{"formula": "titanium monosilicide (TiSi)", "sg": "Pnma", "case": "vanadium incorporated on the Si sublattice", "xc": "optB86b-vdW on r²SCAN geometries", "magnetic moment on the V atom [μB]": 0}
{"formula": "titanium carbosilicide (Ti3SiC2)", "sg": "P63/mmc", "case": "interstitial vanadium diffusion", "xc": "optB86b-vdW on r²SCAN geometries", "local magnetic moment on V in the most stable configuration [μB]": 0}
{"formula": "moly disilicide (MoSi2)", "sg": "I4/mmm", "case": "interstitial vanadium", "xc": "DFT-r2SCAN", "magnetic moment on the V atom [μB]": 0, "Ω_rel [Å^3]": 22.7, "minimum V-Si distance [angstrom]": 2.29, "minimum V-Mo distance [angstrom]": 2.40}